Simulation summary

| compound | system | method | remark | result |
|---|---|---|---|---|
| atomic H adsorbed on Mo(321) precovered with 6.3 Br per nm² | 1.11 nm² cell | optB88-vdW//rev-vdW-DF2 | the same calculation in rev-vdW-DF2 missed its lab check on clean surfaces | formation energy relative to H<sub>2</sub>(g) -0.61 eV; adsorption energy penalty vs. the clean surface (positive = weaker binding) 0.15 eV |
| a Ge vacancy near the interface of GeO2 on Ge(001) | 8.4 Å into the Ge from interface 2, at a site bonded to 4 Ge, Fermi level at the VBM of Ge, against Ge | HISS | one site in one model; not converged with the cell's size; not checked against measurements | formation energy, charge state +1 3.92 eV; formation energy, charge state -1 4.07 eV; formation energy, charge state -2 4.51 eV; formation energy, charge state -3 5.30 eV |
| MoO adsorbed on Si-terminated Mo3Si(110) precovered with 11.8 O per nm² | 1.35 nm² cell | r²SCAN+rVV10//rev-vdW-DF2 | the same calculation in rev-vdW-DF2 missed its lab check on clean surfaces; the surface itself rearranges; the layer rearranges into a higher form than its reference, and a lower one may exist; the layer has a lower arrangement that the search missed | formation energy relative to Mo(s), H<sub>2</sub>O(g) and H<sub>2</sub>(g) 0.34 eV |
| interstitial O in amorphous In-Ga-O with an In/Ga atomic ratio of 1/1 | site hosting a peroxo group at defect charge 0, one O neighboring Ga at 2.00 Å and In at 2.16 Å, its partner three In at 2.22, 2.34 and 2.53 Å, Fermi level at the bottom of the conduction band, with respect to 1/2 O<sub>2</sub> | DD-PBE0 | a learned potential made the glass; not checked against measurements, and a related check on crystals missed; one site in one model; includes a lasting rearrangement of the glass | formation energy of the defect in the -2 charge state -2.18 eV |
| SiH3SiH2 adsorbed on Ru/Si-terminated CsCl-type RuSi(110) precovered with 14.4 F per nm² | 0.97 nm² cell | r²SCAN+rVV10//rev-vdW-DF2 | the same calculation in rev-vdW-DF2 missed its lab check on clean surfaces; the surface itself rearranges; the layer rearranges into a lower form than its reference; an adsorbed state may be short-lived; the search may have missed a lower arrangement of the layer; may include a further rebuilding of the surface; the layer is metastable | E<sub>f</sub> (vs. SiH<sub>4</sub>(g), H<sub>2</sub>(g)) -0.22 eV |
| a Si vacancy near the interface of Si4O5N2 on Si(001) | 7.7 Å into the Si from interface 1, at a site bonded to 4 Si, Fermi level at the VBM of Si, against Si | r2SCAN | one site in one model; a broken-symmetry spin state; not checked against measurements | formation energy, charge state 0 3.75 eV |
| adsorbed SiClF on ZrSi<sub>2</sub>(021) (axes c < a < b) with Si termination | - | r²SCAN+rVV10//rev-vdW-DF2 | the same calculation in rev-vdW-DF2 missed its lab check | formation energy relative to HF(g), SiH<sub>4</sub>(g), HCl(g) and H<sub>2</sub>(g) -3.06 eV |
| interstitial-type O defect near the boundary of non-crystalline Al<sub>2</sub>O<sub>3</sub> on non-crystalline InGaZnO<sub>4</sub> | distance to interface 1 = 4.4 Å, in a-InGaZnO<sub>4</sub>, CN(O) = 2 at q = +2, CN(Ga) = 2 and CN(Zn) = 1 at q = -2, E<sub>F</sub> - E<sub>VBM</sub>(a-InGaZnO<sub>4</sub>) = 0, μ referenced to O<sub>2</sub> molecules | r2SCAN | one site in one model; the defect moves or rebonds away from this site; not checked against measurements | formation energy, charge state 0 0.53 eV |
| Hf on In's site near the interface of amorphous HfO2 on amorphous In3GaZn2O8 | 3.1 Å into the amorphous In3GaZn2O8 from interface 1, at a site bonded to 5 O, Fermi level at the VBM of amorphous In3GaZn2O8, against hcp Hf and tetragonal In | HISS | one site in one model; a hybrid's energy for a metal is a doubtful reference; not checked against measurements | formation energy, charge state +1 -8.25 eV |
| N on O's site in amorphous Ga-Zn oxide (Ga:Zn = 1:1) | at an O site originally bonded to Ga at 1.85 Å, Ga at 1.89 Å, Zn at 1.97 Å, Fermi level at the conduction band minimum, against ½N2 and ½O2 | HSE06 | a learned potential made the glass; not checked against measurements, and a related check on crystals missed; a single hole may be bound too weakly; one site in one model | formation energy of the defect in the 0 charge state 4.65 eV |
| SiHN(CH<sub>2</sub>CH(CH<sub>3</sub>)(O))(CH<sub>3</sub>)<sub>2</sub> surface species on nickel (111) | - | r²SCAN+rVV10//rev-vdW-DF2 | the same calculation in rev-vdW-DF2 missed its lab check | formation energy with respect to gaseous CH<sub>4</sub>, H<sub>2</sub>O, NH<sub>3</sub>, SiH<sub>4</sub> and H<sub>2</sub> 2.49 eV |
| adsorbed SiH<sub>3</sub>SiH<sub>2</sub>SiH<sub>2</sub> on a CoSi(100) surface terminated by cobalt and silicon and already carrying 2.6 acetylacetonate ligands per square nanometer | 1.56 nm² cell, acac: acetylacetonate | optB88-vdW//rev-vdW-DF2 | the same calculation in rev-vdW-DF2 missed its lab check on clean surfaces | E<sub>f</sub> (vs. SiH<sub>4</sub>(g), H<sub>2</sub>(g)) -0.87 eV |
| near-interface O vacancy in Al<sub>2</sub>SiO<sub>5</sub>/GaN(0001) | 2.5 Å into the amorphous Al2SiO5 from interface 2, the N face, (000-1), of GaN against Al2SiO5, at a site bonded to 1 Al + 1 Si, Fermi level at the VBM of GaN, against O2 molecules | r2SCAN | one site in one model; a nearby site is lower; a lower state of another sort isn't counted; not converged with the cell's size; a lower structure may be missing; not checked against measurements | formation energy, charge state +2 2.03 eV |
| RhO(EtCp) adsorbed on Rh(100) | - | optB88-vdW//rev-vdW-DF2 | the same calculation in rev-vdW-DF2 missed its lab check; a bond is so stretched that an adsorbate may be little more than its pieces | E<sub>f</sub> (vs. Rh(s), CH<sub>4</sub>(g), H<sub>2</sub>O(g), H<sub>2</sub>(g)) 5.60 eV |
| Ti(CH3NCH2)(N(CH3)2)Cl2 adsorbed on Si-terminated C49-TiSi2(021) (axes a < c < b) | - | r²SCAN+rVV10//rev-vdW-DF2 | the same calculation in rev-vdW-DF2 missed its lab check | energy of formation from Ti(s), CH<sub>4</sub>(g), NH<sub>3</sub>(g), HCl(g) and H<sub>2</sub>(g) -1.36 eV |
| an O vacancy in amorphous In-Al oxide (In:Al = 2:1) | mean over sites, Fermi level at the conduction band minimum, against ½O2 | DD-PBE0 | a learned potential made the glass; not checked against measurements; some of its traps are shallow in r2SCAN, and may ionise in a larger cell | formation energy of the defect in the 0 charge state 3.72 eV |
| CH<sub>3</sub>C(CH<sub>3</sub>)NCHCHN adsorbate on NiAl(100), Al-terminated | - | optB88-vdW//rev-vdW-DF2 | the same calculation in rev-vdW-DF2 missed its lab check | ΔE<sub>f</sub> (vs. CH<sub>4</sub>(g), NH<sub>3</sub>(g), H<sub>2</sub>(g)) 2.83 eV |
| SiH2I adsorbed on Si-terminated NiSi2(111) precovered with 6.1 I per nm² | 1.15 nm² cell | r²SCAN+rVV10//rev-vdW-DF2 | the same calculation in rev-vdW-DF2 missed its lab check on clean surfaces | ΔE<sub>f</sub> (vs. SiH<sub>4</sub>(g), HI(g), H<sub>2</sub>(g)) -1.14 eV; adsorption energy penalty vs. the clean surface (positive = weaker binding) 0.54 eV |
| interstitial F in amorphous In-Ga-Zn oxide (In:Ga:Zn = 1:1:2) | at a site where it rests at charge -1 as a fluoride ion, with F bonded to Zn at 2.18 Å, Zn at 2.19 Å, In at 2.35 Å, Zn at 2.37 Å, Fermi level at the conduction band minimum, against ½F2 | r2SCAN | a learned potential made the glass; not checked against measurements; one site in one model | formation energy of the defect in the -1 charge state -3.17 eV |
| N_O near the a-HfO<sub>2</sub>/a-InGaZn<sub>4</sub>O<sub>7</sub> interface | 0.8 Å into the amorphous InGaZn4O7 from interface 2, at a site bonded to 1 Hf + 1 In + 2 Zn, Fermi level at the VBM of amorphous InGaZn4O7, against N2 molecules and O2 molecules | HSE06 | one site in one model; includes a wider rearrangement of the stack; not converged with the cell's size; not checked against measurements | formation energy, charge state +4 -4.45 eV; formation energy, charge state +3 -1.98 eV; formation energy, charge state +2 0.10 eV |
| H* on Si-terminated CoSi<sub>2</sub>(111) with PF<sub>3</sub>* preadsorbed at a coverage of 1.8 nm⁻² | supercell area of 1.12 nm² | rev-vdW-DF2 | this method missed its lab check on clean surfaces | formation energy relative to H<sub>2</sub>(g) -0.27 eV; adsorption energy penalty vs. the clean surface (positive = weaker binding) 0.08 eV |
| interstitial O<sub>2</sub> in a-InGaZnO with In:Ga:Zn = 4:2:3 | at a site beside a void where it rests at charge 0 as a triplet O2 molecule, with O bonded to Zn at 2.32 Å, Zn at 2.37 Å, and O bonded to Zn at 2.23 Å, Fermi level at the conduction band minimum, against O2 gas | HSE06 | a learned potential made the glass; not checked against measurements, and a related check on crystals missed; without dispersion; one site in one model | formation energy of the defect in the -2 charge state 0.48 eV |
| SiF3 adsorbed on Si-terminated MnP-type RhSi(011) (axes b < a < c) precovered with 15.2 Si per nm² | 1.58 nm² cell | RPBE//rev-vdW-DF2 | the same calculation in rev-vdW-DF2 missed its lab check on clean surfaces | ΔE<sub>f</sub> (vs. HF(g), SiH<sub>4</sub>(g), H<sub>2</sub>(g)) -3.85 eV; adsorption energy penalty vs. the clean surface (positive = weaker binding) -0.04 eV |
| interstitial-type H defect near the boundary of non-crystalline HfO<sub>2</sub> on non-crystalline Al<sub>2</sub>O<sub>3</sub> | 2.7 Å from interface 1 in a-HfO<sub>2</sub>, bonded to 1 O for q = +1 and to 2 Hf for q = -1, E<sub>F</sub> at the VBM of a-HfO<sub>2</sub>, relative to H<sub>2</sub> molecules | HSE06 | one site in one model; includes a wider rearrangement of the stack; its depth differs with its charge; not checked against measurements | formation energy, charge state +1 -3.21 eV |
| CH<sub>2</sub>CH<sub>2</sub>OH on the Ru(0001) surface at a p-cymene precoverage of 0.6 molecules nm⁻² | 1.59 nm² cell, cymene: p-cymene | RPBE//rev-vdW-DF2 | the same calculation in rev-vdW-DF2 missed its lab check on clean surfaces | ΔE<sub>f</sub> (vs. CH<sub>4</sub>(g), H<sub>2</sub>O(g), H<sub>2</sub>(g)) 2.63 eV |
| CH3CHCH2N(CH3)CH3 adsorbed on Ni/Si-terminated NiSi(010) (axes b < a < c) | - | optB88-vdW//rev-vdW-DF2 | the same calculation in rev-vdW-DF2 missed its lab check | ΔE<sub>f</sub> (vs. CH<sub>4</sub>(g), NH<sub>3</sub>(g), H<sub>2</sub>(g)) 2.33 eV |
| Al(N(CH3)2)3I adsorbed on Al-terminated D023-ZrAl3(110) | - | rev-vdW-DF2 | this method missed its lab check | energy of formation from Al(s), CH<sub>4</sub>(g), NH<sub>3</sub>(g), HI(g) and H<sub>2</sub>(g) 0.80 eV |
| V_O defect in the vicinity of the interface between Al<sub>2</sub>O<sub>3</sub> and the As-terminated (001) surface of GaAs | 5.9 Å into the amorphous Al2O3 from interface 1, the upper As-terminated (001) face of GaAs against Al2O3, at a site bonded to 3 Al, Fermi level at the VBM of GaAs, against O2 molecules | r2SCAN | one site in one model; not checked against measurements | formation energy, charge state 0 6.58 eV |
| interstitial C near the nitrided SiO<sub>2</sub>/4H-SiC(11-20) interface | 0.9 Å into the amorphous SiO2 from interface 2, bonded to 1 N at charge +2, bonded to 1 H + 1 O + 2 Si at charge -2, Fermi level at the VBM of 4H-SiC, against graphite | HSE06 | one site in one model; the defect moves or rebonds away from this site; not checked against measurements | formation energy, charge state -1 7.39 eV |
| interstitial-type O defect near the boundary of non-crystalline La<sub>2</sub>O<sub>3</sub> on non-crystalline SiO<sub>2</sub> | 4.4 Å into the amorphous La2O3 from interface 1, bonded to 2 La + 1 Si at charge +2, bonded to 2 La + 1 Si at charge -2, Fermi level at the VBM of amorphous La2O3, against O2 molecules | HSE06 | one site in one model; the defect moves or rebonds away from this site; its depth differs with its charge; not checked against measurements | formation energy, charge state +2 -2.87 eV |
| cyclo[C(CH2)CCHCHCH] adsorbed on Si-terminated PtSi(011) (axes b < a < c) precovered with 15.8 Si per nm² | supercell area of 1.58 nm² | RPBE//rev-vdW-DF2 | the same calculation in rev-vdW-DF2 missed its lab check on clean surfaces; the surface itself rearranges; the search may have missed a lower arrangement of the layer | E<sub>f</sub> (vs. CH<sub>4</sub>(g), H<sub>2</sub>(g)) 7.50 eV; adsorption energy penalty vs. the clean surface (positive = weaker binding) -0.22 eV |
| cyclic CCHCHCHCH adsorbed on the Pt(111) surface | - | rev-vdW-DF2 | this method missed its lab check | E<sub>f</sub> (vs. CH<sub>4</sub>(g), H<sub>2</sub>(g)) 5.16 eV |